SeSiY2 [R-3m]; PBEsol; orientation-averaged ρλ product: 40.45 10⁻¹⁶ Ω m²; ab-plane ρ × λ: 35.06 10⁻¹⁶ Ω m²; product of resistivity and electron mean free path along the c direction: 58.36 10⁻¹⁶ Ω m²; Poisson's ratio (Voigt–Reuss–Hill average): 0.259; longitudinal wave speed cL in a polycrystal: 5.094 km/s; aggregate shear-wave velocity VS: 2.905 km/s
AgMgSrZn [R3m]; PBEsol; orientation-averaged ρλ product: 13.46 10⁻¹⁶ Ω m²; ab-plane ρ × λ: 12.04 10⁻¹⁶ Ω m²; product of resistivity and electron mean free path along the c direction: 17.64 10⁻¹⁶ Ω m²; Poisson's ratio (Voigt–Reuss–Hill average): 0.290; longitudinal wave speed cL in a polycrystal: 3.556 km/s; aggregate shear-wave velocity VS: 1.935 km/s
Hf2NPd [R-3m]; PBEsol; orientation-averaged ρλ product: 12.24 10⁻¹⁶ Ω m²; ab-plane ρ × λ: 9.642 10⁻¹⁶ Ω m²; Poisson's ratio (Voigt–Reuss–Hill average): 0.329; longitudinal wave speed cL in a polycrystal: 4.665 km/s; aggregate shear-wave velocity VS: 2.355 km/s; elastic Debye temperature θD: 319.5 K
IrPd [P4/mmm]; vdW-DF; orientation-averaged ρλ product: 5.250 10⁻¹⁶ Ω m²; ab-plane ρ × λ: 5.207 10⁻¹⁶ Ω m²; product of resistivity and electron mean free path along the c direction: 5.337 10⁻¹⁶ Ω m²; Poisson's ratio (Voigt–Reuss–Hill average): 0.318; longitudinal wave speed cL in a polycrystal: 4.570 km/s; aggregate shear-wave velocity VS: 2.359 km/s
InPt2Sc [P4/mmm]; r2SCAN; orientation-averaged ρλ product: 13.13 10⁻¹⁶ Ω m²; ab-plane ρ × λ: 9.133 10⁻¹⁶ Ω m²; product of resistivity and electron mean free path along the c direction: 105.8 10⁻¹⁶ Ω m²; Poisson's ratio (Voigt–Reuss–Hill average): 0.355
AuCuNi2 [Cmmm]; PBEsol; orientation-averaged ρλ product: 7.378 10⁻¹⁶ Ω m²; Poisson's ratio (Voigt–Reuss–Hill average): 0.344; longitudinal wave speed cL in a polycrystal: 4.766 km/s; aggregate shear-wave velocity VS: 2.326 km/s; elastic Debye temperature θD: 336.4 K
MgSc2O [R-3m]; PBEsol; orientation-averaged ρλ product: 19.04 10⁻¹⁶ Ω m²; ab-plane ρ × λ: 16.72 10⁻¹⁶ Ω m²; product of resistivity and electron mean free path along the c direction: 26.39 10⁻¹⁶ Ω m²; Poisson's ratio (Voigt–Reuss–Hill average): 0.276; longitudinal wave speed cL in a polycrystal: 6.532 km/s; aggregate shear-wave velocity VS: 3.631 km/s
CuHf2Pd [P4/mmm]; PBEsol; orientation-averaged ρλ product: 9.131 10⁻¹⁶ Ω m²; ab-plane ρ × λ: 9.451 10⁻¹⁶ Ω m²; product of resistivity and electron mean free path along the c direction: 8.551 10⁻¹⁶ Ω m²; Poisson's ratio (Voigt–Reuss–Hill average): 0.385; longitudinal wave speed cL in a polycrystal: 3.996 km/s; aggregate shear-wave velocity VS: 1.727 km/s
BaLu3 [P4/mmm]; PBEsol; orientation-averaged ρλ product: 12.52 10⁻¹⁶ Ω m²; ab-plane ρ × λ: 10.02 10⁻¹⁶ Ω m²; product of resistivity and electron mean free path along the c direction: 25.00 10⁻¹⁶ Ω m²; Poisson's ratio (Voigt–Reuss–Hill average): 0.250; longitudinal wave speed cL in a polycrystal: 2.522 km/s; aggregate shear-wave velocity VS: 1.456 km/s
AuHf2Ta [P4/mmm]; r2SCAN (remark: doubtful); orientation-averaged ρλ product: 10.20 10⁻¹⁶ Ω m²; ab-plane ρ × λ: 8.683 10⁻¹⁶ Ω m²
Ni2ZnZr [P4/mmm]; PBEsol; orientation-averaged ρλ product: 8.999 10⁻¹⁶ Ω m²; ab-plane ρ × λ: 8.674 10⁻¹⁶ Ω m²; product of resistivity and electron mean free path along the c direction: 9.729 10⁻¹⁶ Ω m²; Poisson's ratio (Voigt–Reuss–Hill average): 0.408
HfIr2Zn [P4/mmm]; PBEsol; orientation-averaged ρλ product: 24.18 10⁻¹⁶ Ω m²; ab-plane ρ × λ: 27.77 10⁻¹⁶ Ω m²; product of resistivity and electron mean free path along the c direction: 19.21 10⁻¹⁶ Ω m²; Poisson's ratio (Voigt–Reuss–Hill average): 0.327; longitudinal wave speed cL in a polycrystal: 4.532 km/s; aggregate shear-wave velocity VS: 2.297 km/s
AuIn2Ti [P4/mmm]; PBEsol; orientation-averaged ρλ product: 15.70 10⁻¹⁶ Ω m²; ab-plane ρ × λ: 17.82 10⁻¹⁶ Ω m²; product of resistivity and electron mean free path along the c direction: 12.69 10⁻¹⁶ Ω m²; Poisson's ratio (Voigt–Reuss–Hill average): 0.318; longitudinal wave speed cL in a polycrystal: 4.071 km/s; aggregate shear-wave velocity VS: 2.103 km/s
SbTaTi2 [P4/mmm]; PBEsol; orientation-averaged ρλ product: 13.28 10⁻¹⁶ Ω m²; ab-plane ρ × λ: 14.26 10⁻¹⁶ Ω m²; product of resistivity and electron mean free path along the c direction: 11.66 10⁻¹⁶ Ω m²; Poisson's ratio (Voigt–Reuss–Hill average): 0.271; longitudinal wave speed cL in a polycrystal: 5.209 km/s; aggregate shear-wave velocity VS: 2.922 km/s
La2AgC [R-3m]; PBEsol; orientation-averaged ρλ product: 19.94 10⁻¹⁶ Ω m²; ab-plane ρ × λ: 14.50 10⁻¹⁶ Ω m²; product of resistivity and electron mean free path along the c direction: 79.79 10⁻¹⁶ Ω m²; Poisson's ratio (Voigt–Reuss–Hill average): 0.329; longitudinal wave speed cL in a polycrystal: 3.480 km/s; aggregate shear-wave velocity VS: 1.756 km/s
AuLa2Rh [R3m]; PBEsol; orientation-averaged ρλ product: 28.08 10⁻¹⁶ Ω m²; ab-plane ρ × λ: 27.42 10⁻¹⁶ Ω m²; product of resistivity and electron mean free path along the c direction: 29.48 10⁻¹⁶ Ω m²; Poisson's ratio (Voigt–Reuss–Hill average): 0.361; longitudinal wave speed cL in a polycrystal: 3.251 km/s; aggregate shear-wave velocity VS: 1.515 km/s
MgSc2Zn [P4mm]; PBEsol; orientation-averaged ρλ product: 11.38 10⁻¹⁶ Ω m²; ab-plane ρ × λ: 9.174 10⁻¹⁶ Ω m²; product of resistivity and electron mean free path along the c direction: 21.89 10⁻¹⁶ Ω m²; Poisson's ratio (Voigt–Reuss–Hill average): 0.237; longitudinal wave speed cL in a polycrystal: 5.435 km/s; aggregate shear-wave velocity VS: 3.189 km/s
Cu2InRh3 [P4/mmm]; r2SCAN; orientation-averaged ρλ product: 10.28 10⁻¹⁶ Ω m²; ab-plane ρ × λ: 9.629 10⁻¹⁶ Ω m²; product of resistivity and electron mean free path along the c direction: 11.89 10⁻¹⁶ Ω m²
TiPdGe [P-6m2]; PBEsol; orientation-averaged ρλ product: 16.20 10⁻¹⁶ Ω m²; ab-plane ρ × λ: 31.06 10⁻¹⁶ Ω m²; product of resistivity and electron mean free path along the c direction: 8.280 10⁻¹⁶ Ω m²; Poisson's ratio (Voigt–Reuss–Hill average): 0.324; longitudinal wave speed cL in a polycrystal: 5.496 km/s; aggregate shear-wave velocity VS: 2.804 km/s
AgRhTe2 [R-3m]; PBEsol; orientation-averaged ρλ product: 67.70 10⁻¹⁶ Ω m²; ab-plane ρ × λ: 68.13 10⁻¹⁶ Ω m²; product of resistivity and electron mean free path along the c direction: 66.87 10⁻¹⁶ Ω m²; Poisson's ratio (Voigt–Reuss–Hill average): 0.409
TiNbC [R3m]; PBEsol; orientation-averaged ρλ product: 10.05 10⁻¹⁶ Ω m²; ab-plane ρ × λ: 11.29 10⁻¹⁶ Ω m²; product of resistivity and electron mean free path along the c direction: 8.237 10⁻¹⁶ Ω m²; Poisson's ratio (Voigt–Reuss–Hill average): 0.416
MgNiIn [I4mm]; PBEsol; orientation-averaged ρλ product: 11.83 10⁻¹⁶ Ω m²; ab-plane ρ × λ: 10.30 10⁻¹⁶ Ω m²; product of resistivity and electron mean free path along the c direction: 16.80 10⁻¹⁶ Ω m²; Poisson's ratio (Voigt–Reuss–Hill average): 0.308; longitudinal wave speed cL in a polycrystal: 4.322 km/s; aggregate shear-wave velocity VS: 2.275 km/s
AuPdZn [I4mm]; PBEsol; orientation-averaged ρλ product: 10.79 10⁻¹⁶ Ω m²; ab-plane ρ × λ: 11.70 10⁻¹⁶ Ω m²; product of resistivity and electron mean free path along the c direction: 9.336 10⁻¹⁶ Ω m²; Poisson's ratio (Voigt–Reuss–Hill average): 0.407; longitudinal wave speed cL in a polycrystal: 3.909 km/s; aggregate shear-wave velocity VS: 1.550 km/s
hcp Cd, uniaxial strain ∥ [11-20]: -0.75%; r2SCAN (remark: doubtful: two programs disagree under PBEsol); orientation-averaged ρλ product: 12.85 10⁻¹⁶ Ω m²
Ir2PtZr [P4/mmm]; PBEsol; orientation-averaged ρλ product: 10.59 10⁻¹⁶ Ω m²; ab-plane ρ × λ: 9.768 10⁻¹⁶ Ω m²; product of resistivity and electron mean free path along the c direction: 12.74 10⁻¹⁶ Ω m²; Poisson's ratio (Voigt–Reuss–Hill average): 0.253; longitudinal wave speed cL in a polycrystal: 5.300 km/s; aggregate shear-wave velocity VS: 3.048 km/s
La2ScZn [P4mm]; PBEsol; orientation-averaged ρλ product: 12.06 10⁻¹⁶ Ω m²; ab-plane ρ × λ: 10.51 10⁻¹⁶ Ω m²; product of resistivity and electron mean free path along the c direction: 17.16 10⁻¹⁶ Ω m²; Poisson's ratio (Voigt–Reuss–Hill average): 0.219; longitudinal wave speed cL in a polycrystal: 3.453 km/s; aggregate shear-wave velocity VS: 2.071 km/s
NiTiZr [I4mm]; PBEsol; orientation-averaged ρλ product: 10.79 10⁻¹⁶ Ω m²; ab-plane ρ × λ: 9.809 10⁻¹⁶ Ω m²; product of resistivity and electron mean free path along the c direction: 13.47 10⁻¹⁶ Ω m²; Poisson's ratio (Voigt–Reuss–Hill average): 0.353; longitudinal wave speed cL in a polycrystal: 5.385 km/s; aggregate shear-wave velocity VS: 2.564 km/s
Al2W [Cmcm]; r2SCAN (remark: doubtful); orientation-averaged ρλ product: 37.18 10⁻¹⁶ Ω m²
MgCuZn [I4mm]; PBEsol; orientation-averaged ρλ product: 9.743 10⁻¹⁶ Ω m²; ab-plane ρ × λ: 9.339 10⁻¹⁶ Ω m²; product of resistivity and electron mean free path along the c direction: 10.67 10⁻¹⁶ Ω m²; Poisson's ratio (Voigt–Reuss–Hill average): 0.276; longitudinal wave speed cL in a polycrystal: 4.832 km/s; aggregate shear-wave velocity VS: 2.690 km/s
CuNi2Ta [I4/mmm], fixed HfNi2Cu cell; r2SCAN; orientation-averaged ρλ product: 24.25 10⁻¹⁶ Ω m²; ab-plane ρ × λ: 25.03 10⁻¹⁶ Ω m²; product of resistivity and electron mean free path along the c direction: 22.83 10⁻¹⁶ Ω m²
CaPtAuIn [R3m]; PBEsol; orientation-averaged ρλ product: 11.51 10⁻¹⁶ Ω m²; ab-plane ρ × λ: 9.588 10⁻¹⁶ Ω m²; product of resistivity and electron mean free path along the c direction: 19.17 10⁻¹⁶ Ω m²; Poisson's ratio (Voigt–Reuss–Hill average): 0.296; longitudinal wave speed cL in a polycrystal: 2.954 km/s; aggregate shear-wave velocity VS: 1.591 km/s
LaPtZn2 [R3m]; PBEsol; orientation-averaged ρλ product: 12.39 10⁻¹⁶ Ω m²; ab-plane ρ × λ: 10.13 10⁻¹⁶ Ω m²; product of resistivity and electron mean free path along the c direction: 22.39 10⁻¹⁶ Ω m²; Poisson's ratio (Voigt–Reuss–Hill average): 0.360; longitudinal wave speed cL in a polycrystal: 3.591 km/s; aggregate shear-wave velocity VS: 1.678 km/s